DFT results

Q: What does DFT-r2SCAN give for LiCoPdF6 [R3]?
A: The density is 4.38 g/cm³, the energy above competing phases is 41 meV/atom and the cohesive energy is 3.88 eV/atom.

Q: What does r2SCAN+U give for rhombohedral FeCrB₂O₆ [R3̄, #148]?
A: The magnetic moment is 0.20 μB per atom.

Q: What does r2SCAN+U give for monoclinic Mn₆RbAs₇O₂₄ [P2₁/m, #11]?
A: The magnetic moment is 0.00 μB per atom.

Q: What does r2SCAN+U give for tetragonal lithium cobalt zirconium oxide Li₂CoZrO₄ [I4̄m2, #119]?
A: The magnetic moment is 0.00 μB per atom.

Q: What does r2SCAN+U give for orthorhombic calcium nickel oxide CaNi₂O₄ [Imma, #74]?
A: The largest atomic moment is 1.69 μB, the magnetisation is 0.00 T and the lead of parallel spins over the best other order is -1 meV per magnetic atom.

Q: What does DFT-HSE06 give for tetragonal cesium gold fluoride CsAuF₂ [I4/mcm, #140]?
A: The calculated band gap is 3.83 eV.

Q: What does DD-r2SCANH with spin-orbit coupling give for triclinic cesium sodium phosphide Cs₂NaP₇ [P1, #1]?
A: The calculated band gap is 3.80 eV.

Task: estimate the DFT-r2SCAN result for triclinic CrO₃H₂ [P1, #1].
Answer: magnetic moment 0.33 μB per atom